Computed values

Li3Ni2Fe3O8 (space group P4332) by r2SCAN+U => density 4.97 g/cm³, energy above competing phases 14 meV/atom
Sc2SbTe3 (space group P-3m1) by r2SCAN+rVV10 => net magnetic moment 0.00 μB/atom